First-principles data

* trigonal TiSn3S7Te (#156), +2.4% uniaxial strain along [11-20], other dimensions held: r2SCAN+rVV10 (remark: doubtful: the average over energy may be far from the value at the Fermi level itself, and can even change the other way) N(E) within ~0.4 eV of E_F 0.272 states/eV per atom
* Co4FePtNi12 (P-1): DFT (r2SCAN) calculated bandgap 0.0 eV
* trigonal Hf3ScP4 (hafnium scandium phosphide) (#156): DFT (r2SCAN) cell volume per atom 18 Å³/atom
* tetragonal MnMoS4Cl (#129): rVV10 formation enthalpy -0.6 eV per atom
* wurtzite lithium bromide: DFT (LDA) average electron effective mass 0.38 m0
* trigonal Al6AsN5 (#157): DFT-PBEsol average electron effective mass 0.26 m0
* orthorhombic carbon dioxide (#60), -0.75% biaxial strain in the (100) plane: r2SCAN0 calculated direct gap E_g,dir 9.484 eV
* tetragonal Pb6Mg2TeSSe6 (#107), on the lattice of Pb6Cd2TeSSe6: hybrid DFT (HSE06) calculated bandgap 0.7 eV
* orthorhombic intermetallic Ti5Pt (#65), +2% uniaxial strain along [010]: DFT-PBEsol N(E) within ~0.2 eV of E_F 1.264 states/eV per atom, total energy per atom referenced to zero strain 1.724 meV per atom, uniaxial stress (+ tensile, − compressive) 2.281 GPa
* Rh4AgCu (Amm2), on the lattice of Co4AgCu: DFT (r2SCAN) bulk modulus K 437 GPa
* cubic intermetallic WLi6 (#225): DFT-PBEsol (remark: doubtful: a missing or small moment may come from starting with too little spin, or none; without LO-TO splitting) highest phonon wavenumber at q = 0 (without LO–TO splitting) 414 1/cm
* orthorhombic ordered GaP0.2As0.8 (#44), -1.5% biaxial strain in the (001) plane: DFT (r2SCAN) lattice parameter a 3.919 angstrom, lattice constant b 19.58 angstrom, unit-cell parameter c 5.689 angstrom, theoretical density 5.167 g/cm3, mean nearest-neighbour distance 2.404 angstrom, minimum first-shell coordination distance d_min of P 2.356 angstrom
* HfV2SiC4 (P3m1): DFT (LDA) (remark: doubtful: it includes the strain energy of another functional's geometry) formation enthalpy 0.0 eV per atom
* cubic ordered Ga0.25Al0.75As (#215): DFT (LDA) hole effective mass m_h* harmonically averaged over directions 0.199 m0
* monoclinic intermetallic Cr2Ir2CoNi (#6): DFT-PBEsol formation enthalpy -0.1 eV per atom
* monoclinic intermetallic Ta5Rh (#12): DFT-PBEsol N(E) within ~0.2 eV of E_F 0.574 states/eV per atom
* trigonal HfTiPtS6 (hafnium titanium platinum sulfide) (#156): vdW-DF3-opt2 formation enthalpy -1.2 eV per atom
* rhombohedral KNaLiCu3P2 (#160): MS2 calculated direct gap E_g,dir 0.475 eV
* tetragonal intermetallic W3In (#123): DFT-PBEsol N(E) within ~0.2 eV of E_F 0.540 states/eV per atom, polycrystalline shear modulus in the Voigt-Reuss-Hill approximation 85.49 GPa, VRH Young's modulus 225.6 GPa, C11 280.8 GPa, C12 206.3 GPa, C13 163.8 GPa
* monoclinic CaNiPt3S5O3 (#8): HISS (remark: not the ground state) magnetization M 0.2 μB/atom
* trigonal InZnVF6 (indium zinc vanadium fluoride) (#149), spins alternating (10-11) planes: DFT-PBEsol cell volume per atom 16 Å³/atom
* TaV5C4 (P4/m): hybrid DFT (HSE06) lowest Γ-point phonon frequency excluding acoustic modes (imaginary reported as negative) 147.7 1/cm
* triclinic C16H4Cl4N4 (#2), -0.5% biaxial strain in the (010) plane: GW (G0W0@HSE06) calculated direct gap E_g,dir 3.388 eV
* orthorhombic Ba3PbO4 (barium lead oxide) (#38): HSE06+BSE median optical excitation energy 6.124 eV